Simulation summary

Sn2Al19Pt28La7 (P1, triclinic), distant dopant pair by r2SCAN meta-GGA -> d_min(Sn–Sn) 5.443 Å
SnCd9Se8 (Cm, monoclinic), near configuration by r2SCAN meta-GGA -> d_min(Sn–Sn) 2.844 Å
Ti17Sn (Pmmm), middle pair by r2SCAN meta-GGA -> d_min(Sn–Sn) 4.581 Å
SnIn7La4Ca2Sr2 (Cm, monoclinic), middle dopant pair by r2SCAN meta-GGA -> d_min(Sn–Sn) 5.491 Å
SnAg5P2Se8 (P1, triclinic), near configuration by DFT (PBEsol) -> d_min(Sn–Sn) 3.274 Å
Pd7SnTe8 (P2/m, monoclinic), middle dopant pair by r2SCAN meta-GGA -> d_min(Sn–Sn) 4.155 Å
In3Sn2Mg19 (P1, triclinic), distant dopant pair by r2SCAN meta-GGA -> d_min(Sn–Sn) 5.212 Å
Sn2Mg25Te27 (Cm, monoclinic), near configuration by HSE06 hybrid DFT -> d_min(Sn–Sn) 4.509 Å